Simulation summary

crystal & space group & theory & remark & result \\
\hline
Li3BiS4 & I-42m & LDA & doubtful: it includes the strain energy of another functional's geometry & heat of formation -0.80 eV atom⁻¹ \\
FeBiB2O6 & R-3, no. 148 & PBEsol & not the ground state & single-crystal elastic constant C33 163.5 GPa; single-crystal elastic constant C44 58.97 GPa; maximum local spin moment 3.958 Bohr magnetons; Hill-averaged Poisson ratio 0.322; polycrystalline longitudinal sound velocity 6.310 km s⁻¹; polycrystalline transverse sound velocity 3.236 km s⁻¹ \\
Pt5Co & P4/mmm, no. 123 & EAM (force field) & - & G_VRH 67.97 GPa; E_VRH 188.1 GPa; single-crystal elastic constant C11 381.8 GPa; single-crystal elastic constant C12 210.1 GPa; single-crystal elastic constant C13 236.7 GPa; single-crystal elastic constant C33 300.5 GPa \\
Cs2LiRhF6 & P-3m1 & r²SCAN & - & V/N 17.2 Å³ per atom \\